Simulation summary

a-InGaZnO₄, O atom (bonded to 1 In, 1 Ga and 1 Zn; 3.19 Å from the defect) at an O vacancy holding one H (charge -1; as H on metal; the missing O was bonded to 2 In and 2 Zn; nearest metals In at 2.0 Å, Zn at 2.0 Å, In at 2.5 Å, Zn at 2.8 Å and Ga at 3.6 Å) | DFT-r2SCAN (remark: not checked against measurements; a learned potential made the glass; it may ionize in a larger cell; metals trap two of the electrons, and in HSE06 such forms are almost never as stable as charge +1; without the cell's charged background, about 0.2 eV higher per unit of positive charge; with the core hole its sign may differ) | initial-state O 1s binding-energy shift (relative to its element's mean in the defect-free film): -0.51 eV | initial-state O 1s binding-energy shift (relative to the same atom without the defect): 0.22 eV
methylated amorphous SiO₂ with 2.8 Si-CH₃/nm² and 1.4 OH/nm² (model of SiOCH), reaction PH3 → PH2* + H* (with the H going to the surface's O, opening one of the surface's Si-O bonds), 1.45 nm² slab cell, gas phase at 10 Pa | transition-state theory on ωB97M-V//r2SCAN+rVV10 (remark: r2SCAN+rVV10 missed its lab check on sticking probabilities; a lower path may exist; one patch of a glass that a learned potential made; the slab may have a lower form; with estimated vibrations) | log10 of the rate constant of the reaction from the adsorbed state in s⁻¹ (250 °C): -17.1